Relaxed structures from a DFT study of the reaction Ir(CH2CHCH2)3* → Ir(CH2CHCH2)2* + CH2CHCH2* on Ir(111) precovered with 5.6 NH per nm²

They can include metastable forms and reference structures, such as a clean host or a free molecule. Learned potentials proposed many of the starting structures, and made any amorphous part.

A slab (H9Ir150N9), relaxed in rev-vdW-DF2 with the first 100 atoms held:
168
Lattice="13.643 0 0 -6.8215 11.8152 0 0 0 32.5" pbc="T T F"
Ir 1.364 0.788 6
Ir 4.093 0.788 6
Ir 6.821 0.788 6
Ir 9.55 0.788 6
Ir 12.279 0.788 6
Ir 0 3.151 6
Ir 2.729 3.151 6
Ir 5.457 3.151 6
Ir 8.186 3.151 6
Ir 10.914 3.151 6
Ir -1.364 5.514 6
Ir 1.364 5.514 6
Ir 4.093 5.514 6
Ir 6.822 5.514 6
Ir 9.55 5.514 6
Ir -2.729 7.877 6
Ir 0 7.877 6
Ir 2.729 7.877 6
Ir 5.457 7.877 6
Ir 8.186 7.877 6
Ir -4.093 10.24 6
Ir -1.364 10.24 6
Ir 1.364 10.24 6
Ir 4.093 10.24 6
Ir 6.822 10.24 6
Ir 0 0 8.228
Ir 2.729 0 8.228
Ir 5.457 0 8.228
Ir 8.186 0 8.228
Ir 10.914 0 8.228
Ir -1.364 2.363 8.228
Ir 1.364 2.363 8.228
Ir 4.093 2.363 8.228
Ir 6.822 2.363 8.228
Ir 9.55 2.363 8.228
Ir -2.729 4.726 8.228
Ir 0 4.726 8.228
Ir 2.729 4.726 8.228
Ir 5.457 4.726 8.228
Ir 8.186 4.726 8.228
Ir -4.093 7.089 8.228
Ir -1.364 7.089 8.228
Ir 1.364 7.089 8.228
Ir 4.093 7.089 8.228
Ir 6.821 7.089 8.228
Ir -5.457 9.452 8.228
Ir -2.729 9.452 8.228
Ir 0 9.452 8.228
Ir 2.729 9.452 8.228
Ir 5.457 9.452 8.228
Ir 0 1.575 10.456
Ir 2.729 1.575 10.456
Ir 5.457 1.575 10.456
Ir 8.186 1.575 10.456
Ir 10.914 1.575 10.456
Ir -1.364 3.938 10.456
Ir 1.364 3.938 10.456
Ir 4.093 3.938 10.456
Ir 6.822 3.938 10.456
Ir 9.55 3.938 10.456
Ir -2.729 6.301 10.456
Ir 0 6.301 10.456
Ir 2.729 6.301 10.456
Ir 5.457 6.301 10.456
Ir 8.186 6.301 10.456
Ir -4.093 8.665 10.456
Ir -1.364 8.665 10.456
Ir 1.364 8.665 10.456
Ir 4.093 8.665 10.456
Ir 6.821 8.665 10.456
Ir -5.457 11.027 10.456
Ir -2.729 11.027 10.456
Ir 0 11.027 10.456
Ir 2.729 11.027 10.456
Ir 5.457 11.027 10.456
Ir 1.364 0.788 12.684
Ir 4.093 0.788 12.684
Ir 6.821 0.788 12.684
Ir 9.55 0.788 12.684
Ir 12.279 0.788 12.684
Ir 0 3.151 12.684
Ir 2.729 3.151 12.684
Ir 5.457 3.151 12.684
Ir 8.186 3.151 12.684
Ir 10.914 3.151 12.684
Ir -1.364 5.514 12.684
Ir 1.364 5.514 12.684
Ir 4.093 5.514 12.684
Ir 6.822 5.514 12.684
Ir 9.55 5.514 12.684
Ir -2.729 7.877 12.684
Ir 0 7.877 12.684
Ir 2.729 7.877 12.684
Ir 5.457 7.877 12.684
Ir 8.186 7.877 12.684
Ir -4.093 10.24 12.684
Ir -1.364 10.24 12.684
Ir 1.364 10.24 12.684
Ir 4.093 10.24 12.684
Ir 6.822 10.24 12.684
Ir 2.721 0.004 14.926
Ir 5.456 0.009 14.925
Ir 8.189 0.004 14.903
Ir 10.918 0.01 14.892
Ir 1.362 2.362 14.852
Ir 4.096 2.353 14.926
Ir 6.828 2.368 14.881
Ir 9.554 2.37 14.941
Ir 12.278 2.356 14.924
Ir -2.73 4.734 14.894
Ir -0.009 4.726 14.928
Ir 2.724 4.711 14.904
Ir 5.46 4.723 14.884
Ir 8.189 4.723 14.922
Ir -4.086 7.094 14.92
Ir -1.373 7.089 14.881
Ir 1.35 7.085 14.899
Ir 4.091 7.086 14.883
Ir 6.831 7.093 14.909
Ir -2.718 9.451 14.899
Ir 0 9.457 14.905
Ir 2.732 9.463 14.889
Ir 5.465 9.457 14.897
Ir 8.185 9.45 14.874
Ir -6.815 11.809 14.94
Ir 0.045 1.604 17.119
Ir 2.716 1.592 17.138
Ir 8.152 1.578 17.131
Ir -1.355 3.94 17.136
Ir 4.083 3.995 17.136
Ir 6.797 3.975 17.147
Ir 0.038 6.284 17.149
Ir 2.731 6.296 17.072
Ir 8.136 6.336 17.122
Ir 5.448 6.354 17.062
Ir 4.04 8.598 17.064
Ir -4.094 8.685 17.13
Ir -1.318 8.683 17.131
Ir 1.395 8.701 17.066
Ir -2.734 11.021 17.119
Ir -0.012 10.988 17.145
Ir 2.728 10.982 17.116
Ir 10.895 1.553 17.203
Ir 1.367 4.001 17.155
Ir -2.724 6.357 17.227
Ir 6.789 8.598 17.169
Ir 5.435 11.04 17.215
Ir 5.384 1.548 17.299
Ir 9.47 3.92 17.279
Ir -5.463 11.038 17.288
N 6.861 0.724 18.429
N 1.383 2.418 18.41
N 5.42 3.246 18.429
N 10.962 3.159 18.431
N 9.463 5.594 18.434
N -1.265 7.137 18.419
N -4.012 10.215 18.446
N 6.765 10.15 18.436
N 4.004 11.767 18.453
H 1.397 2.436 19.434
H -1.213 7.161 19.442
H 6.886 0.699 19.452
H 10.968 3.145 19.456
H 5.42 3.283 19.452
H 9.439 5.608 19.458
H 6.746 10.145 19.461
H -3.985 10.202 19.47
H 3.996 11.758 19.478
